DFT results

At the SevenNet-l3i5+D3(BJ) (machine-learned potential) level, trigonal Ga$_4$S$_2$SeTe in P3m1, No. 156 shows a shear modulus (Hill average) of 10.82 GPa, a Young's modulus (Hill average) of 28.71 GPa, an elastic constant C11 of 60.12 GPa, an elastic constant C12 of 24.48 GPa, an elastic constant C13 of 12.55 GPa and an elastic constant C33 of 38.70 GPa.